Al5PAs3Sb (Imm2, orthorhombic) / PBEsol (remark: doubtful) / mean electronic dielectric constant ε_∞: 9.873 / lattice thermal conductivity at 300 K, averaged over x, y and z: 27.60 W/mK / κ_l,avg (300 K, no isotope scattering): 27.80 W/mK / long-wavelength index of refraction (isotropic average): 3.142
Ca2LiNaAsP (Pmm2, orthorhombic), 1 + 1 superlattice / r2SCAN / mean electronic dielectric constant ε_∞: 5.644 / long-wavelength index of refraction (isotropic average): 2.376
CdZn3S4 (cadmium zinc sulfide) (R3m, rhombohedral), at 1.5 GPa / r²SCAN+D3(BJ)-ATM / mean electronic dielectric constant ε_∞: 5.458 / long-wavelength index of refraction (isotropic average): 2.336 / signed birefringence (n_ε − n_ω): 0.044
LiCaBr3 (lithium calcium bromide) (R3c, rhombohedral) / r2SCAN / mean electronic dielectric constant ε_∞: 3.083 / long-wavelength index of refraction (isotropic average): 1.756 / signed birefringence (n_ε − n_ω): -0.001